Computed values

Ag$_2$CuSn [#156] by LAK => N(E) within ~0.2 eV of E$_F$ 0.341 states/eV per atom